(101) surface of α-cristobalite SiO2 with a single-silanol density of 4.9 nm⁻², O atom (bonded to C and Sn; accepting an H bond from O; one of 4 alike) of intact adsorbed Sn(OMe)4, coverage 0.61 per nm²
functional: r2SCAN ΔSCF on r2SCAN+rVV10 geometries
remark: not checked against measurements
core-level O 1s binding-energy shift (relative to O bonded to C and Sn in gaseous Sn(OMe)4): -0.47 eV
initial-state part of the O 1s shift (relative to O bonded to C and Sn in gaseous Sn(OMe)4): 0.11 eV
final-state (screening) part of the O 1s shift (relative to O bonded to C and Sn in gaseous Sn(OMe)4): -0.58 eV

wurtzite GaN with Ca on 16.7% of the cation sites and Hf on 16.7% of the cation sites, stress-free, one quasi-random Ga32Ca8Hf8N48 cell, single domain
functional: DFT-PBEsol
remark: not checked against measurements
elastic constant C11: 236 GPa
elastic constant C12: 120 GPa
elastic constant C13: 108 GPa
elastic constant C33: 210 GPa
elastic constant C44: 63 GPa

4H-SiC, nearest-neighbor P_Si–C_i pair, 4H polytype, charge 0, Cs symmetry, local vibrational mode: the highest of 4, mainly a stretch of C-C
functional: HSE06 at r2SCAN's lattice
harmonic wavenumber: 1495 cm-1

wz-Al0.67Sc0.33N with Ti and compensating vacancies on 6.25% and 2.08% of the cation lattice sites, respectively, stress-free, one quasi-random Al28Sc16Ti3N48 cell, lowest unconstrained path found for polarization reversal in 48 formula units
functional: HSE06 on r2SCAN+rVV10 geometries
theoretical band gap (at the transition state): 2.38 eV

amorphous In-Ga-Zn oxide (In:Ga:Zn = 4:1:1), In atom (bonded to 6 O; 3.68 Å from the defect) at an O vacancy (charge 0; the missing O was bonded to 3 In and 1 Zn; nearest metals Zn at 1.9 Å, In at 2.0 Å, In at 2.1 Å, In at 2.3 Å and In at 3.7 Å)
functional: HSE06 on r2SCAN geometries
remark: such values missed their lab check, which had only other elements; a learned potential made the glass; it may ionize in a larger cell
quadrupole coupling C_Q of ¹¹⁵In: 111 MHz

an isolated pair of neutral Na and Zn atoms, lowest electronic state found
functional: scalar-relativistic r2SCAN
highest occupied orbital energy (0.15 Å apart): -2.45 eV
highest occupied orbital energy (0.2 Å apart): -2.79 eV
highest occupied orbital energy (0.25 Å apart): -3.34 eV
highest occupied orbital energy (0.3 Å apart): -2.12 eV
highest occupied orbital energy (0.35 Å apart): -2.22 eV
highest occupied orbital energy (0.4 Å apart): -2.62 eV

RuAl (space group Pm-3m), free-standing (110) slab, 1.9 nm thick,, 9 atomic layers, with 7.9 O atoms/nm² adsorbed in an ordered layer on the top face, 300 K, current along [001]
functional: PBEsol on rescaled r2SCAN geometries
remark: not checked against measurements; functionals differ widely on its moments
ballistic conductance per width: 28.8 G₀/nm
ballistic conductance per cross-sectional area: 1.18 ×10¹⁵ S/m²
ratio to the bulk's ballistic conductance per area: 0.919
ratio to the bulk's conductivity (at the same constant relaxation time): 0.685
ratio to the clean film's ballistic conductance (along the same crystal direction): 0.959

O at an interstitial site in amorphous In-Ga oxide (In:Ga = 1:5 at. ratio), at a site where it rests at charge 0 as a peroxide ion, with O bonded to Ga at 1.95 Å, Ga at 1.98 Å, and O bonded to Ga at 1.92 Å, In at 2.58 Å
functional: DFT (r2SCAN)
remark: a learned potential made the glass; not checked against measurements, and a related check on crystals missed; a single hole may be bound too weakly; one site in one model
effective correlation energy U: -0.02 eV

gaseous Sn(iPr)(NMe2)3, name: tris(dimethylamido)(isopropyl)tin
functional: ωB97X-D3(BJ)
largest N-Sn-N angle: 116 degrees

reaction N2* → 2 N* on Si-terminated CoSi2(111) precovered with 16.1 Si per nm², 1.12 nm² cell
functional: harmonic transition-state theory on rev-vdW-DF2
remark: this method missed its lab check on clean surfaces' barriers; the surface itself rearranges; the products may have a lower form, or attract
log10 of the backward rate constant in s⁻¹ (300 °C, per site at unit coverages): 2.3

5-atom Ru cluster on a single sheet of h-BN, unreacted with the surface
functional: r2SCAN+rVV10
remark: this method missed its lab check
energy of the heaped or upright form less the flat-lying form: -1.94 eV

wurtzite-type GaN with indium substituted on 33.3% of the cation sites, stress-free, one quasi-random Ga32In16N48 cell
functional: r2SCAN+rVV10
mean Bader charge of Ga: 1.66 e
mean Bader charge of In: 1.56 e
mean Bader charge of N: -1.62 e

W (space group Im-3m), hop of a host W atom into an adjacent W vacancy, 2.74 Å jump with fractional vector 0.5, 0.5, 0.5
functional: DFT-PBEsol
remark: not checked against measurements
energy barrier: 1.86 eV

amorphous In-Ga-Zn-O (In:Ga:Zn = 1:4:1), O atom (neighbours Ga at 1.81 Å (which has 4 O), Ga at 1.90 Å (3 O), Ga at 2.04 Å (5 O); 2.89 Å from the defect) at an O vacancy (charge 0; the missing O was bonded to 1 In and 2 Ga; nearest metals Ga at 1.3 Å, Ga at 1.6 Å, In at 2.2 Å, In at 3.4 Å and Ga at 3.4 Å)
functional: LAK ΔSCF on r2SCAN geometries
remark: not checked against measurements; a learned potential made the glass
core-level O 1s binding-energy shift (relative to its element's mean in the defect-free film): -0.05 eV

gaseous SeH(OtBu), name: (tert-butoxo)hydridoselenium
functional: CCSD(T)//ωB97X-D3(BJ)
remark: not checked against measurements; the ion is at best metastable
adiabatic ionization energy: 8.32 eV

InGaZnO4 (R3m) containing 3.1×10²¹ cm⁻³ of Ti_Ga defects (25% of Ga sites), crystal with Ga and Zn in separate layers, periodic array of neutral dopants, at the undoped r2SCAN lattice, no spin-orbit coupling
functional: LAK on r2SCAN geometries
remark: not checked against measurements; dopant states pin the Fermi level, so the carrier count is an estimate
mean energy of the second-lowest minority-spin Ti d level in the conduction band (above the valence band edge): 4.46 eV
bottom of the second-lowest minority-spin Ti d level in the conduction band (above the valence band edge): 4.19 eV
top of the second-lowest minority-spin Ti d level in the conduction band (above the valence band edge): 4.77 eV
filling of the second-lowest minority-spin Ti d level in the conduction band: 0.0 %
share on Ti of the second-lowest minority-spin Ti d level in the conduction band: 77 %

short-circuited Co/wz-AlN/Co heterostructure with all layers (0001)-oriented, 8 cation planes thick, hcp Co strained to fit the film, abrupt single-domain model, planes counted from the interface that the polarization points away from
functional: r2SCAN+rVV10
remark: not checked against measurements; an electrode reconstructed
out-of-plane polar cation-anion offset in cation plane 1: 0.57 Å
out-of-plane polar cation-anion offset in cation plane 2: 0.59 Å
out-of-plane polar cation-anion offset in cation plane 3: 0.59 Å
out-of-plane polar cation-anion offset in cation plane 4: 0.59 Å
out-of-plane polar cation-anion offset in cation plane 5: 0.59 Å
out-of-plane polar cation-anion offset in cation plane 6: 0.59 Å

reaction cyclo[CCHCHCHCHCH]* → CHCHCHCHCHC* on Si-terminated tetragonal MoSi2(112)
functional: r2SCAN+rVV10//rev-vdW-DF2
remark: the same calculation in rev-vdW-DF2 missed its lab check; the surface itself rearranges; a much lower path may exist
activation barrier from the adsorbed reactant: 2.37 eV

the reaction CHOH* → COH* + H* on Co/Si-terminated CoSi(100)
functional: RPBE//rev-vdW-DF2
activation barrier from the adsorbed reactant: 0.77 eV

isolated neutral Be–Cr atom pair, lowest electronic state found, the interaction energy over the bare nuclei's repulsion
functional: scalar-relativistic r2SCAN
remark: not checked against measurements
screening function (2.2 Å apart): -0.00129

gas-phase ion-pair formation e⁻ + InMeBr → InBr⁺ + CH3⁻ + e⁻
functional: PBE0-D3(BJ)//ωB97X-D3(BJ)
remark: not checked against measurements
thermochemical threshold energy at 0 K: 9.86 eV

gaseous Si(iBu)F3⁺, doublet, cation of: trifluoro(isobutyl)silane
functional: ωB97X-D3(BJ)
Hirshfeld charge on the Si atom: 0.70 e
Hirshfeld charge on the isobutyl ligand: 0.69 e
Hirshfeld charge on each F atom: -0.13 e
Hirshfeld spin population on the Si atom: 0.13
Hirshfeld spin population on the isobutyl ligand: 0.80
Hirshfeld spin population on each F atom: 0.04

gaseous nHexNH2, name: hexylamine
functional: CCSD(T)//ωB97X-D3(BJ)
vertical ionization energy: 9.45 eV
adiabatic ionization energy: 8.61 eV

polar Pca2₁ Hf0.5Zr0.5O2 containing Be on 3.12% of cation sites together with compensating O-site vacancies on 1.56% of O sites, (111) film at -2% biaxial strain, one quasi-random Zr16Hf15BeO63 cell
functional: DFT (LDA)
remark: not checked against measurements
mean static permittivity (at fixed strain): 22.2
static permittivity normal to the film (at fixed strain): 23.0
mean optical permittivity: 5.27
static permittivity along the long axis a (at fixed strain): 19.5
static permittivity along b (at fixed strain): 23.4
static permittivity along the polar axis c (at fixed strain): 23.8